Calculated properties

When iodine loss from adsorbed MoI$_{2}$ (MoI$_{2}$* → MoI* + I*) on the Mo/Si-terminated (110) slab of tetragonal MoSi$_{2}$ is calculated with harmonic transition-state theory on optB88-vdW//rev-vdW-DF2 (remark: the same calculation in rev-vdW-DF2 missed its lab check on barriers; the saddle has no imaginary mode on a rigid slab), the lg(k$_{fwd}$/s⁻¹) at 200 °C is 4.6, the lg(k$_{fwd}$/s⁻¹) at 300 °C is 6.0, the lg(k$_{fwd}$/s⁻¹) at 400 °C is 7.0 and the log10 k$_{b}$ (s⁻¹ per site, unit coverages) at 300 °C is 11.4.
When a C atom (bonded to 3 H and C) of intact adsorbed EtSH on clean Cu(100) surface (surface coverage 0.99 nm⁻²) is calculated with r²SCAN ΔSCF on r²SCAN+rVV10 geometries (remark: not checked against measurements), the initial-state part of the C 1s shift (relative to C bonded to 3 H and C in gaseous EtSH, after adding the adsorbate-free surface's work function) is 1.19 eV.
We ran optB86b-vdW on r²SCAN geometries on vacancy-assisted Li migration in iridium(IV) oxide (IrO$_{2}$) (No. 136) (at an Ir lattice site with a paired Ir vacancy, rich limits bounded by the pure elements or by spontaneously forming vacancies, no competing compounds included) (remark: the same calculation in r2SCAN missed its lab check; a structure wasn't relaxed in its final electronic state; diffusion in real samples may be far faster) and found that its activation energy of diffusion with equilibrium vacancies, Ir-rich is 7.24 eV and its activation energy of diffusion with equilibrium vacancies, O-rich is 4.41 eV.
When H_i in low-density a-InGaZnO$_{4}$ (ρ = 4.75 g/cm³) (independent structural model 7 with 168 atoms) is calculated with DD-PBE0 + transition-state theory with r²SCAN prefactors (remark: a learned potential made the glass; the activation energy is too high, to judge by measurements), the activation energy E$_{a}$ for diffusion of the defect with charge +1 between 100 and 400 °C is 1.33 eV and the log10 D$_{0}$ (cm²/s), q = +1, 100–400 °C is -1.9.
We ran r²SCAN-D4/SMD//B3LYP-D4 on the cleavage of the Al–N bond by aqueous H$_{2}$PO$_{4}$⁻ in the Al(OH)$_{2}$(H$_{2}$O)-NHAl(OH)$_{2}$(H$_{2}$O) cluster model of AlN (pathway with the entering group first bound to the metal, at 1 M etchant with 3 more explicit waters) (remark: this method missed its lab check; includes the metal's uptake of water; the metal may hold too few waters; forms with a further bridge, which can be much lower, were left out) and found that its G$_{rel}$ of the 1st TS (forming Al–O bond, 25 °C, zero at separated reactants) is -10.3 kJ/mol and its product-complex free energy at 25 °C, referenced to the free reactants is -96.9 kJ/mol.
We ran rev-vdW-DF2 on an ordered monolayer of the carboxylic acid C13H10O2 (R-COOH → RCOO* + ½ H2, R = biphenyl-4-yl) on bare Au(111) surface (packing density 3.43 molecules/nm², 1 per supercell) (remark: not checked against measurements; without the herringbone reconstruction) and found that its reaction energy per molecule relative to the uncoated surface and gas-phase molecules (negative = favorable) is -0.29 eV, its monolayer formation energy per unit area from the uncoated surface and the gas (negative if favourable) is -1.0 eV/nm² and its work function Φ of the uncoated substrate is 5.47 eV.
We ran DFT (PBEsol) on the band of the bend of OH bonded to two Hf (the 3rd highest in wavenumber of 5 such; 2 modes per cell) at the reacting site before the step O-H* + RuCp2 → O-Ru(C5H5)* + CpH on hydroxylated monoclinic HfO2(-111), with 2.3 terminal OH and 2.3 bridging OH per nm² (1.3 nm² cell) (remark: not checked against measurements) and found that its IR intensity per cell from the dynamic dipole normal to the surface is 7.5 km/mol.
We ran DFT (r2SCAN) on the Hg$_\text{In}$ defect in cubic indium monophosphide (No. 216) (lowest-energy structure taken separately for each charge) and found that its relaxation volume ΔV$_{rel}$ of the -1 charge state, Fermi energy at the valence band edge is -1.1 Å^3, its relaxation volume in charge state -1 with the Fermi level at the conduction band minimum is -14.7 Å^3, its change in formation energy per unit tensile biaxial strain in the (001) plane for charge state -1 with the Fermi level at the valence band maximum is 4 meV/% and its first derivative of the defect formation energy with respect to tensile strain, [110] uniaxial stress, q = -1, Fermi level pinned at the top of the valence band is 2 meV/%.